Computed values

| formula | symmetry | system | theory | remark | result |
|---|---|---|---|---|---|
| WCl₅ adsorption complex on clean Co(0001) | - | molecular adsorbate, areal density 1.19 nm⁻² | rev-vdW-DF2 | - | min. d(W–Co), adsorbate W to surface Co 2.37 Å |
| zinc-blende AlAs | F-43m | interstitial Fe | r2SCAN with HSE06 band edges | a lower state may be missing | most positive thermodynamically stable charge state 2 e; minimum stable charge q_min 0.00 e |